We ran HSE06+D3(BJ)-ATM on Mg3ZnO4 (Cmmm) (-1.2% biaxial strain in the (001) plane) and found that its theoretical electronic band gap is 5.4 eV.
We ran PBEsol on Mo4S7Se (R3m) (on the lattice of Sn4S7Se) and found that its net magnetic moment μ is 0.1 μ_B/atom.
We ran PET-OMAD-S (machine-learned potential) on AgLiS (silver lithium sulfide) (Cmcm) (under biaxial strain of +1% in the (010) plane) and found that its volume is 18 Å3/atom.
We ran AM05 on copper monoxide (P4₂/mmc) (-2% axial strain in the [110] direction) and found that its frequency of the lowest Γ-point optical mode (negative values denote imaginary frequencies) is 161.5 cm⁻¹.
When B2 TiRu (Pm-3m) (+3% uniaxial strain along [001], other dimensions held) is calculated with PBE (remark: without LO-TO splitting), the ω_max(Γ) is 205 cm⁻¹.
We ran PET-OMat-S (machine-learned potential) on BaLi₂SnSe₄ (barium lithium tin selenide) (P-42₁m) and found that its max. Γ phonon freq. (computed cell) is 355.0 cm⁻¹ and its energy relative to the I-42m ordering is 246.2 meV/atom.
When AgScSe₂ (silver scandium selenide) (P4/mmm) is calculated with PBE, the DOS near EF (about ±0.2 eV) is 0.336 states/eV per atom.
When Ba₂HfZrO₆ (barium hafnium zirconium oxide) (P4/mmm) is calculated with PET-MAD-S 1.6 (machine-learned potential), the modulus of rigidity (Hill average) is 103.0 GPa, the E_Hill is 253.6 GPa, the elastic stiffness constant C11 is 324.2 GPa, the elastic stiffness constant C12 is 74.30 GPa, the elastic stiffness constant C13 is 74.46 GPa and the elastic stiffness constant C33 is 322.3 GPa.
We ran PBE+U on Tl4FeF7 (F-43m) and found that its net magnetic moment μ is 0.4 μ_B/atom.
When Ti₂NP (R-3m) is calculated with RPBE, the heat of formation is -1.2 eV per atom.
When Al₃AsSb₂ (P3m1) is calculated with PET-OMAD-S+D3(BJ) (machine-learned potential), the volume is 26 Å3/atom.
We ran PBE on HfTaN₂ (hafnium tantalum nitride) (P-6m2) (fixed HfWN₂ cell) and found that its frequency of the lowest Γ-point optical mode (negative values denote imaginary frequencies) is 121.1 cm⁻¹.
When TiSnS₄ (titanium tin sulfide) (Imma) (-1% axial strain in the [010] direction) is calculated with PBE, the ΔE vs. the undeformed cell is 0.466 meV/atom and the applied uniaxial stress (σ > 0 for tension) is -0.586 GPa.
When PbVP₂O₈ (C2/c) is calculated with PBE+U, the a-axis lattice constant is 16.85 Å, the unit-cell edge length b is 5.224 Å, the length of lattice vector c is 8.240 Å and the interaxial angle β in the conventional cell is 115.6 degrees.
When KNbSe₃ (potassium niobium selenide) (R3m) is calculated with GW (G0W0@LDA), the theoretical electronic band gap is 0.8 eV.
When rhombohedral germanium(II) selenide is calculated with PBE, the elastic stiffness constant C33 is 34.09 GPa, the elastic stiffness constant C44 is 27.57 GPa, the Poisson's ratio (Hill) is 0.221, the longitudinal acoustic velocity (polycrystalline average) is 3.567 km s⁻¹, the shear sound speed (polycrystalline) is 2.134 km s⁻¹ and the θD from elastic constants is 244.9 K.
When Mg₆ZnS₇ (magnesium zinc sulfide) (R-3m) (+0.75% axial strain in the [0001] direction) is calculated with PBE, the a-axis lattice constant is 3.677 Å, the length of lattice vector c is 63.55 Å, the ρ_calc is 2.916 g/cm³, the average distance from each atom to its closest neighbor is 2.603 Å, the shortest Mg nearest-neighbour distance is 2.611 Å and the distance from magnesium to the furthest atom in its first coordination sphere is 2.620 Å.
When Fe₂CoCu intermetallic (P2/m) is calculated with PBE, the a-axis lattice constant is 4.419 Å, the unit-cell edge length b is 2.524 Å, the length of lattice vector c is 4.425 Å, the ρ_calc is 8.386 g/cm³, the average distance from each atom to its closest neighbor is 2.524 Å and the interaxial angle β in the conventional cell is 110.0 degrees.
We ran PW91 on cadmium diarsenide (I4₁22) (under biaxial strain of +3% in the (001) plane) and found that its volume is 28 Å3/atom.
When calcium diiodide (Pnnm) is calculated with PBEsol, the ρ_calc is 4.092 g/cm³, the average distance from each atom to its closest neighbor is 3.088 Å, the a-axis lattice constant is 7.007 Å, the unit-cell edge length b is 7.482 Å, the length of lattice vector c is 4.550 Å and the average nearest-neighbor distance at the 3-coordinate I site is 3.100 Å. In experiments on CaI2 (P-3m1), the density is 3.96 g/cm³ (288 to 298 K).
We ran PBEsol on Ga₂Al₂SbPAs₂ (Aem2) (under biaxial strain of -1.5% in the (010) plane) and found that its hole conductivity effective mass (directional harmonic mean) is 0.166 m_0, its ΔE vs. the undeformed cell is 5.019 meV/atom and its mean in-plane stress (negative in compression) is -2.233 GPa.
When TaNb₂N₃ (tantalum niobium nitride) (Cm) is calculated with PET-MAD-S 1.6 (machine-learned potential), the volume is 11 Å3/atom.
When SnWO5 (Pmn21) (-3.6% uniaxial strain along [001]) is calculated with PBEsol, the distance from oxygen to the furthest atom in its first coordination sphere is 2.053 Å and the average strain perpendicular to the loading direction is 1.012 %.
When ThGeS (I4/mmm) is calculated with LDA (remark: doubtful), the DOS near EF (about ±0.2 eV) is 0.256 states/eV per atom.
When RuIrCo intermetallic (P3m1) (at 12 GPa) is calculated with PBE, the net magnetic moment μ is 0.0 μ_B/atom.
When HfZr₂GeO₈ (Cm) is calculated with SevenNet-0 (machine-learned potential), the heat of formation is -2.9 eV per atom.
We ran PBE on HfZr2TiSe8 (Amm2) and found that its electron effective mass m* is 5.23 m_0.
When MnFeGaAs (manganese iron gallium arsenide) (P2₁) (under biaxial strain of +0.75% in the (010) plane) is calculated with PBEsol, the a-axis lattice constant is 4.679 Å, the unit-cell edge length b is 4.605 Å, the length of lattice vector c is 4.724 Å, the ρ_calc is 8.341 g/cm³, the average distance from each atom to its closest neighbor is 2.357 Å and the shortest As nearest-neighbour distance is 2.326 Å.
We ran rev-vdW-DF2 on VMo₃Se₈ (vanadium molybdenum selenide) (Imm2) and found that its DOS near EF (about ±0.4 eV) is 0.364 states/eV per atom.
We ran PBE on Hf₂CrN₃ (hafnium chromium nitride) (P-6m2) (at 4 GPa) and found that its DOS near EF (about ±0.2 eV) is 0.451 states/eV per atom.
We ran PBEsol on L12 Ni3Ge (Pm-3m) (on the lattice of Ni3Mn) and found that its net magnetic moment μ is 0.0 μ_B/atom.
When MnGeS₂ (C2/m) is calculated with LDA+U, the maximum site-projected spin moment is 4.386 μB.